Simulation summary

Formula & Symmetry & System & Functional & Remark & Result \\
\hline
gaseous SnMe2Br & - & name: bromodimethyltin & G0W0@ωB97X-D3(BJ)//ωB97X-D3(BJ) & not checked against measurements & binding energy of occupied level 1 counted down from the HOMO, degenerate levels counted once 8.1 eV; binding energy of occupied level 2 counted down from the HOMO, degenerate levels counted once 9.8 eV; binding energy of occupied level 3 counted down from the HOMO, degenerate levels counted once 10.1 eV; binding energy of occupied level 4 counted down from the HOMO, degenerate levels counted once 10.3 eV; binding energy of occupied level 5 counted down from the HOMO, degenerate levels counted once 10.6 eV; binding energy of occupied level 6 counted down from the HOMO, degenerate levels counted once 11.0 eV \\
wurtzite AlN & P63mc & Si on Al's site next to Ti on Al's site, charge +1, spin 1/2, about C1 symmetry & r2SCAN on HSE06 geometries & - & total aluminum spin population 0.05 electrons; total nitrogen spin population 0.09 electrons; total silicon spin population 0.01 electrons; total titanium spin population 0.85 electrons \\
MoC & P-6m2 & Be migration by the vacancy mechanism, on Mo's site, paired with a vacancy of Mo & r²SCAN & - & Bader charge of Be in the lowest-energy configuration 1.68 e; Be magnetic moment in the lowest-energy configuration 0 μB; relaxation volume Ω$_{rel}$ of the lowest-energy state -2.1 Å3; shortest Be-C distance in the lowest-energy state 1.81 angstrom \\
added Mg atom in a-WO$_3$ & - & Fermi energy at midgap & HSE06 on r2SCAN geometries & not checked against measurements; a learned potential made the glass & preferred charge state 2 e \\
Ruddlesden-Popper Sr$_5$Ti$_4$O$_{13}$ with 2 Sr replaced by Ca per 2 formula units & - & lowest arrangement found, stress-free, space group Cc, the ideal Ruddlesden-Popper cell's axes a ≤ b & PBEsol on r2SCAN+rVV10 geometries & not checked against measurements & mean Born dynamical charge of strontium in the a direction 2.50 e; mean Sr BEC along b 2.50 e; average dynamical effective charge of strontium in the c direction 2.51 e; mean Born dynamical charge of calcium in the a direction 2.33 e; mean Ca BEC along b 2.33 e; average dynamical effective charge of calcium in the c direction 3.16 e \\
hydroxylated α-Al$_2$O$_3$(0001) termination with 15.3 μ-OH/nm² & - & Al atom (in C3H8AlO2; bonded to 2 O, and to 3 O of the surface) of the adsorbed product of the step O-AlMe(OiPr)* + H2O → O-Al(OH)(OiPr)* + CH4 (earlier: AlMe2(OiPr) monomer binds at O-H and loses Me as CH4), surface concentration Γ = 0.73 nm⁻² & r2SCAN+rVV10 & the product may have lower forms & Δz above the uppermost heavy atom of the adsorbate-free surface 1.0 angstrom \\
zinc-blende InP & F-43m & Mg on In's site next to P on In's site, in its lowest form at each charge & DD-r2SCAN & - & acceptor ionization energy (−/0) 1.31 eV; linear pressure coefficient of ε(0/-1) − E$_{VBM}$ -5 meV/GPa; pressure dependence of the (0/-1) level depth below E$_C$, d(E$_C$ − E$_T$)/dP 93 meV/GPa \\
R3m InGaZnO$_4$ with Tl substituted for 6.25% of the Zn atoms (7.7×10²⁰ cm⁻³) & - & crystal with separate Ga and Zn layers, neutral dopants in a periodic supercell, undoped r2SCAN lattice parameters, without SOC & LAK on r2SCAN geometries & the same calculation in HSE06 missed its lab check & calculated change in E$_g$ on adding as many electrons to the undoped host in jellium 0.010 eV; increase in the optical gap ΔE$_g$,opt (undoped host, equal electron density in jellium) 0.990 eV; electron optical mass in the jellium-doped pure host at equal carrier density 0.393 m0; bare plasma frequency ω$_p$ of the dopant-free host with equally many electrons in jellium 1.64 eV \\
germanium-I & - & pair made of interstitial H and the vacancy (H$_{\mathrm{i}}$–V$_{\mathrm{Ge}}$), at the measured lattice, charge -2, spin 1/2, about Cs symmetry, nucleus: Ge with 4 Ge at 2.45 to 2.49 Å, 4.31 Å from the atom with the most spin, mean of 2 alike & HSE06 & probably depends on the cell's size; sensitive to the k-mesh & Voronoi spin population of the atom 0.036 electrons; s contribution to the site's PAW-sphere spin magnetisation 0.003 electrons; integrated p spin density inside the atomic PAW sphere 0.019 electrons; d contribution to the site's PAW-sphere spin magnetisation 0.001 electrons \\
anatase titanium(IV) oxide & - & Cu incorporated on the Ti sublattice (Cu$_{\mathrm{Ti}}$), overall spin moment 3 μB when the defect charge is 0, 2 μB when it is -1 & DD-r2SCAN & the same atoms are lower as another defect; from an extrapolated curve; such barriers missed their lab check, and real ones can be far lower & height of the crossing point above the initial-state minimum in the configuration coordinate diagram, electron capture at q = 0 1.20 eV; nonradiative electron capture barrier in the Marcus approximation, charge state 0 before capture 0.75 eV \\
α-quartz SiO2 & P3221 & B on Si's site next to interstitial Li, charge -1, spin 1/2, about C1 symmetry, nucleus: Si with 4 O at 1.66 to 1.75 Å and 1 Li at 2.60 Å, with the most spin & r2SCAN on HSE06 geometries & this charge is never the stable one; the isotropic part lacks core polarization & ²⁹Si isotropic hyperfine coupling constant -732 MHz; axial spin-dipolar term b of the ²⁹Si A-tensor (A∥ = a$_{iso}$ + 2b) -34.5 MHz \\
o-phase Hf$_{0.5}$Zr$_{0.5}$O$_2$ MIM stack (TiN(111) electrodes, O excess of 5.6 atoms nm⁻²) & - & interstitial Cl (1.5 Å into the orthorhombic Hf0.5Zr0.5O2 from the electrode's outer plane that the polarization points towards; nearest its centre are Cl at 0.0 Å, Ti at 2.4 Å and Ti at 2.5 Å) in a stack & PBEsol on r2SCAN geometries & atoms' shifts narrowly missed their lab check; one small model of the interface; the oxide has a head-to-head domain wall; includes a wider rearrangement of the stack; atoms move off their sites & average initial-state O 1s BE shift due to the defect for 2 atoms 2.9 Å from its center 0.07 eV; initial-state O 1s core-electron binding energy shift (ΔCEBE) induced by the defect on one atom lying 3.0 Å from its centre, the lower in value of 2 classes at that radius -0.03 eV; initial-state O 1s core-level shift (CLS) in binding energy due to the defect for a single atom at 3.0 Å from its centre (higher in value of 2 inequivalent sites there) 0.10 eV; average initial-state N 1s BE shift due to the defect for the 2 atoms in the lower-valued of 2 groups 3.1 Å from its center -0.02 eV; initial-state N 1s core-level shift (CLS) in binding energy due to the defect for a single atom at 3.1 Å from its centre (higher in value of 2 inequivalent sites there) 0.04 eV; average initial-state O 1s BE shift due to the defect for 2 atoms 3.2 Å from its center 0.08 eV \\
rutile germanium(IV) oxide & - & Cu incorporated on the Ge sublattice (Cu$_{\mathrm{Ge}}$), charge -2, spin 1/2, about C2h symmetry, nucleus: O with 2 Ge at 1.80 to 1.81 Å and 1 Cu at 2.00 Å, 2.0 Å from the atom with the most spin, mean of 2 alike & HSE06 & - & oxygen-17 hyperfine interaction tensor eigenvalue closest to zero -23.5 MHz; intermediate-magnitude principal value of the ¹⁷O hyperfine tensor -23.8 MHz; oxygen-17 hyperfine interaction tensor eigenvalue farthest from zero -43.4 MHz; core-polarisation term of the isotropic ¹⁷O HFCC 4.35 MHz \\
O_i near the a-Al$_2$O$_3$/a-In$_3$GaZn$_2$O$_8$ interface & - & 7.3 Å into amorphous In$_3$GaZn$_2$O$_8$ from interface 2, bonded to 1 In + 1 O + 1 Zn at charge +2 and to 2 In + 2 Zn at charge -2 & r²SCAN & one site in one model; a metastable level in HSE06; the glass itself may hold the carrier; the same calculation in HSE06 missed its lab check & (+1/0) charge transition level above the VBM of amorphous In$_3$GaZn$_2$O$_8$ 0.29 eV; (0/-1) charge transition level above the VBM of amorphous In$_3$GaZn$_2$O$_8$ 0.82 eV; (-1/-2) charge transition level above the VBM of amorphous In$_3$GaZn$_2$O$_8$ 0.68 eV \\
Sn/Pt(111) (single adatom, B step, triangular microfacet) & - & - & transition-state theory on PBEsol & the same calculation in r2SCAN+rVV10 missed its lab check on barriers & rate constant k(25 °C) per path for descent of the step by hopping 76000 s⁻¹; rate constant k(100 °C) per path for descent of the step by hopping 2.2e+06 s⁻¹; rate constant k(250 °C) per path for descent of the step by hopping 1e+08 s⁻¹; rate constant k(400 °C) per path for descent of the step by hopping 8.7e+08 s⁻¹ \\
gaseous Hf(CH3)2CpCl & - & - & ωB97X-D3(BJ) & - & permanent dipole moment 2.78 D \\